First-principles data

1. Mo (molybdenum) [Im-3m, No. 229], W_Mo–F_Mo pair (with F off-center), 108-site supercell, 3.80 Å apart, on lattice sites 4.46 Å apart, sharing 2 host neighbours, F beside 5 Mo: r2SCAN V_rel(pair) − ΣV_rel(isolated defects) 0.0 Å³, maximum displacement d_max of the host atoms 0.08 Å, q_Bader(W) -0.16 e, minimum W-Mo distance 2.73 Å, offset Δr(W) from the lattice site 0.01 Å, q_Bader(F) -0.79 e
2. Cu (copper) [Fm-3m, No. 225], Mn_Cu–Si_Cu defect pair, 108-site supercell, 4.40 Å apart, on lattice sites 4.37 Å apart, sharing 2 host neighbours: r2SCAN V_rel(pair) − ΣV_rel(isolated defects) -0.3 Å³, maximum displacement d_max of the host atoms 0.04 Å, q_Bader(Mn) 0.72 e, minimum Mn-Cu distance 2.55 Å, offset Δr(Mn) from the lattice site 0.01 Å, q_Bader(Si) 0.11 e